Simulation summary

We ran ωB97M-V//ωB97X-D3(BJ) on the gas-phase dissociation MoCl4(NEtMe)⁻ → MoCl3(NEtMe)⁻ + Cl (remark: not checked against measurements; far from the other functionals) and found that its dissociation energy at 0 K is 3.66 eV.

We ran DD-r2SCAN on phosphorus on the oxygen site (PO) in indium gallium zinc oxide (InGaZnO4) [No. 10] (cation-ordered structure, O site coordinated by 3 In + 1 Zn (mean distance 2.12 Å), total magnetic moment 1 μB for q = +6 and 0 μB for q = +5) (remark: it has rearranged away from the named sites; one charge is never the lowest (negative U); an unsure charge correction; such barriers missed their lab check, and real ones can be far lower) and found that its classical capture barrier from the configuration-coordinate curves (electron capture at charge +6) is 1.76 eV, its Marcus capture barrier (electron capture at charge +6) is 1.01 eV, its classical capture barrier from the configuration-coordinate curves (hole capture at charge +5) is 0.00 eV and its Marcus capture barrier (hole capture at charge +5) is 0.00 eV.

We ran optB88-vdW//r2SCAN+rVV10 on the reaction [O]* + MoCp2H2 → H* + [O]MoH(C5H5)2 (MoCp2H2 = bis(cyclopentadienyl)dihydridomolybdenum) at a full inhibitor layer of acetic acid (bound by AcOH → C2H3O* + O* + ½ H2; 3.9 per nm²), less one molecule per cell, on bare Mo(110) slab (supercell area of 1.54 nm²) (remark: not checked against measurements; a spectator ligand has slipped on or left its metal; from a constrained structure, not a true saddle) and found that its transition-state energy (relative to the separated reactants) is -0.92 eV and its activation barrier (from the adsorbed state) is 0.32 eV.

When tetragonal (P42/nmc) ZrO2 with Ge on 6.25% of the cation sites, with the dopants filling adjacent cation planes in turn, normal to the polar phase's c axis (stress-free, Zr30Ge2O64 cell) is calculated with HSE06 (remark: the same calculation in r2SCAN+rVV10 missed its lab check), the mean static permittivity (at fixed strain) is 41.2, the lowest principal static permittivity (at fixed strain) is 19.5, the middle principal static permittivity (at fixed strain) is 48.9 and the highest principal static permittivity (at fixed strain) is 55.3.

We ran RPBE//r2SCAN+rVV10 on the reaction O-H* + SiMe3(NMe2) → O-SiMe3* + HNMe2 (first ligand exchange) on TiN(111), with a full layer of O in the places of the next N, and H on one O in three (surface supercell of 0.93 nm²) (remark: not checked against measurements) and found that its adsorption energy before reaction (negative if bound) is 0.05 eV, its reaction energy (from the separated reactants to the separated products) is 0.00 eV, its reaction energy (from the separated reactants to the separated products, at the best site found) is -0.20 eV, its reaction energy (from the separated reactants to the adsorbed products, before desorption) is 0.19 eV and its desorption energy of the gaseous product is -0.19 eV.

When aqueous [MoCl(OH)3(H2O)2] (distorted octahedral, triplet) is calculated with B3LYP-D4/C-PCM with no outer waters, the bond length from Mo to Cl is 2.407 Å, the shortest bond length from Mo to hydroxide is 1.913 Å, the longest bond length from Mo to hydroxide is 1.954 Å, the shortest bond length from Mo to water is 2.206 Å and the longest bond length from Mo to water is 2.316 Å.

When an O atom (of a hydroxyl; neighbours In at 2.20 Å (which has 6 O), In at 2.21 Å (5 O), In at 2.36 Å (5 O); H at 0.989 Å; 0.99 Å from the defect) at interstitial H (charge -1; as a hydroxyl; nearest metals In at 2.2 Å, In at 2.4 Å, In at 2.5 Å, In at 3.0 Å and In at 3.4 Å) in amorphous In2O3 is calculated with r²SCAN (remark: such values missed their lab check; a learned potential made the glass; it may ionize in a larger cell; metals trap two of the electrons, and in HSE06 such forms are almost never as stable as charge +1), the quadrupole coupling C_Q of ¹⁷O is -4.53 MHz and the field-gradient asymmetry η is 0.45.

We ran r2SCAN ΔSCF on a Ga atom (with a share of the trapped electrons; neighbours O at 1.95, 2.03 and 2.03 Å; nearest metal Zn at 2.50 Å; 2.89 Å from the defect) at interstitial H (charge -1; as a hydroxyl; nearest metals Zn at 2.5 Å, In at 2.7 Å, In at 2.8 Å, Ga at 2.9 Å and Zn at 2.9 Å) in amorphous In-Ga-Zn-O (In:Ga:Zn = 2:2:1) (remark: not checked against measurements; a learned potential made the glass; it may ionize in a larger cell; metals trap two of the electrons, and in HSE06 such forms are almost never as stable as charge +1; includes a lasting rearrangement of the glass; without the cell's charged background, about 0.2 eV higher per unit of positive charge) and found that its core-level Ga 2p binding-energy shift (relative to its element's mean in the defect-free film) is -0.50 eV.

When oxygen vacancy in TaN(001)/amorphous Al2O3/TaN(001) capacitor stack with 4.8 nm⁻² of additional oxygen (in the a-Al2O3 dielectric, 4.1 Å from the terminating plane of the electrode at interface 1, first shell of 3 Al, density per area 8.0×10¹³ cm⁻²) is calculated with r²SCAN (remark: one site in one model; includes a wider rearrangement of the stack; not checked against measurements), the formation energy at the electrode's Fermi level (against O2 molecules) is 6.99 eV, the scavenging energy to move this site's O into the electrode (negative if favourable) (between the electrode's inner atoms) is 6.00 eV and the energy to move this site's O to the nearer interface (negative if favourable) is 4.09 eV.

We ran transition-state theory on r2SCAN+rVV10 on the reaction Mo(NMe2)4 → C8H23MoN4* + H* (by C-H scission; Mo(NMe2)4 = tetrakis(dimethylamido)molybdenum) at a full inhibitor layer of bis(dimethylamino)dimethylsilane (bound by SiMe2(NMe2)2 → SiC4H12N* + C2H6N*; 1.3 per nm²) on bare W(110) slab (1.48 nm² slab cell, gas phase at 10 Pa) (remark: not checked against measurements; with estimated vibrations) and found that its Arrhenius activation energy of the reaction from the adsorbed state (250 °C) is 1.49 eV, its log10 of the prefactor of the reaction from the adsorbed state in s⁻¹ (250 °C) is 8.6, its log10 of the rate constant of the reaction from the adsorbed state in s⁻¹ (250 °C) is -5.8, its log10 of the reverse rate constant in s⁻¹ (250 °C) is 2.6 and its log10 of the reaction probability per collision (250 °C) is -19.1.

When Ru(C2H5)* + O* → Ru(CH3CH)* + OH* on Ru(10-15) is calculated with rev-vdW-DF2 (remark: this method puts whole depositions too far uphill), the reaction energy (each species adsorbed separately) is 0.12 eV.

When a surface O atom (bonded to Si, and to O of the adsorbate; 5.5 Å below the adsorbate-free surface's top heavy atom) beside adsorbed atomic O on (101) face of alpha-cristobalite SiO2 with 2.4 O-bound trimethylsilyl groups and 2.4 OH groups per square nanometre (θ = 0.61 nm⁻²) is calculated with r2SCAN+rVV10 (remark: one of several forms of this termination; at best metastable, as a reacted form is lower; a bond of the surface opens), the bond length O-Si is 1.66 Å and the bond length O-O (to the adsorbate) is 1.49 Å.

We ran transition-state theory on rev-vdW-DF2//r2SCAN+rVV10 on the reaction butanal → C4H7O* + H* (as an enolate) on amorphous HfO2 with 6.7 OH per nm² (1.19 nm² cell, gas at 10 Pa) (remark: this method missed its lab check on sticking probabilities; a by-product's leaving isn't counted; one patch of a glass that a learned potential made; the product can fall back, so it assumes a further step that takes 1 s) and found that its log10 of the net rate per site in s⁻¹, ignoring competing reactions (150 °C) is -5.0, its log10 of the net rate per site in s⁻¹, ignoring competing reactions (250 °C) is -6.7, its log10 of the net rate per site in s⁻¹, ignoring competing reactions (350 °C) is -7.8 and its log10 of the net rate per site in s⁻¹, ignoring competing reactions (450 °C) is -8.6.

We ran r2SCAN+rVV10 on HfO2 in the monoclinic P21/c structure, Y content 6.25% of cation sites, oxygen-vacancy content 1.56% compensating and 1.56% uncompensated, per oxygen site (0 GPa, Hf30Y2O62 quasirandom supercell, single configuration) and found that its mean Bader charge of Y is 2.22 e, its mean Bader charge of Hf is 2.68 e and its mean Bader charge of O is -1.37 e.

We ran RPBE//rev-vdW-DF2 on SiI3CH3* → SiI2CH3* + I* on the Si-terminated C54-TiSi2(111) surface (remark: not checked against measurements) and found that its reaction energy (each species adsorbed separately) is -0.81 eV.

We ran DD-PBE0 on HSE06 geometries on the tantalum interstitial (Ta(i)) in 4H-SiC [No. 186] (4H polytype, charge 0, spin 1/2, about C3v symmetry, nucleus: Ta with 6 C at 2.19 to 2.36 Å and 6 Si at 2.25 to 2.48 Å, part of the defect and with the most spin) (remark: transition-metal guests' couplings missed their lab check; much of the isotropic part may be the PAW potential's error; the PAW potential made test molecules' isotropic parts too large; the orbital term is left out, and may be large; the isotropic part lacks core polarization) and found that its isotropic ¹⁸¹Ta hyperfine coupling a is -175 MHz.

When the etch step (*Si)2(*SiBr)SiBr → (*Si)2SiBr2 + *Si (Br moving from its neighbour; once the site has reacted with 1 Br2) on bare Si(100)-p(2×2) buckled-dimer surface (cell area 1.18 nm²) is calculated with RPBE//r2SCAN+rVV10 (remark: r2SCAN+rVV10 missed its lab check on barriers), the activation barrier is 1.74 eV.

We ran r²SCAN on nitrogen on oxygen's site in a stack of monoclinic ZrO2(010) sandwiched between TiN(001) electrodes with 5.5 more oxygen atoms per nm² (site coordinated to 1 Ti and 2 Zr, 0.7 Å from the electrode's surface plane at interface 1, 9.2×10¹³ cm⁻²) (remark: one site in one model; the defect moves or rebonds away from this site; includes another atom's leaving its site) and found that its number of Bader electrons that the electrode gains from the defect is 0.12, its length of the N atom's shortest bond, to N is 1.36 Å and its Bader charge of the N atom is -0.96 e.

We ran HSE06 on the phosphorus interstitial (P(i)) in Al7BN8 [No. 8] (ordered phase of the alloy) (remark: a lower state may be missing; the host's gap may be too narrow; this method missed its lab check) and found that its transition level above valence band (+3/+1) is 2.63 eV, its transition level below conduction band (+3/+1) is 2.43 eV, its transition level above valence band (-1/-3) is 4.07 eV and its transition level below conduction band (-1/-3) is 0.98 eV.

We ran r2SCAN on HSE06 geometries on a gallium monovacancy (VGa) in β-Ga2O3 (charge 0, spin 1/2, on the Ga site with 4 O at a mean 1.84 Å, about C1 symmetry, nucleus: Ga with 6 O at 1.92 to 2.20 Å, 2.2 Å from the atom with the most spin) (remark: this charge is never the stable one) and found that its net spin on the atom (in its Voronoi cell) is -0.002 electrons.

We ran PBE0-D3(BJ)/SMD//B3LYP-D4 on aqueous-phase Ge–O bond cleavage by H2O in the Ge(OH)2F-OSiH3 model cluster for the oxide of SiGe (microsolvated by 3 additional waters, in pure water, associative channel) (remark: this method missed its lab check) and found that its Gibbs energy of the reactant complex relative to the separated reactants (25 °C) is 6.3 kJ/mol, its Gibbs energy of the first transition state relative to the separated reactants (Ge-O forms, 25 °C) is 19.0 kJ/mol, its Gibbs energy of the first intermediate relative to the separated reactants (adduct, 25 °C) is -0.2 kJ/mol, its Gibbs energy of the second intermediate relative to the separated reactants (adduct, 25 °C) is 13.7 kJ/mol, its Gibbs energy of the third intermediate relative to the separated reactants (adduct, 25 °C) is 17.1 kJ/mol and its Gibbs energy of the fourth transition state relative to the separated reactants (Ge-O breaks, 25 °C) is 25.1 kJ/mol.

We ran PBEsol ΔSCF on r2SCAN+rVV10 geometries on a Si atom (bonded to F and 3 C) of intact adsorbed SiMe3F on amorphous Al2O3 with 7.2 OH groups/nm² (θ = 0.90 nm⁻²) (remark: not checked against measurements; one small patch, and a learned potential made the glass; the surface is metastable, as it has a lower form) and found that its core-level Si 2p3/2 binding-energy shift (relative to Si bonded to F and 3 C in gaseous SiMe3F) is 0.18 eV.

When the reaction Ru(EtCp)(dmpd) → C14H19Ru* + H* (by C-H scission; Ru(EtCp)(dmpd) = (2,4-dimethylpentadienyl)(ethylcyclopentadienyl)ruthenium) on bare Cu(111) slab (supercell area of 0.88 nm²) is calculated with r2SCAN+rVV10 (remark: this method missed its lab check on barriers; crowded by its periodic images), the activation barrier (from the adsorbed state) is 1.08 eV and the transition-state energy (relative to the separated reactants) is -0.08 eV.

When the clean MgO(100) surface with an adsorbed Au_5 cluster (lowest-energy structure found, unreacted with the surface) is calculated with GGA-PBEsol (remark: the same calculation in r2SCAN+rVV10 missed its lab check; the program warned about an electronic state), the binding energy per atom against isolated adatoms (positive if bound) is 1.22 eV, the energy to detach one atom as an isolated adatom is 1.16 eV, the energy per atom relative to the bulk metal is 1.34 eV, the binding energy per atom against free atoms (positive if bound) is 2.40 eV and the energy to split into adsorbed clusters of 3 and 2 atoms is 1.20 eV.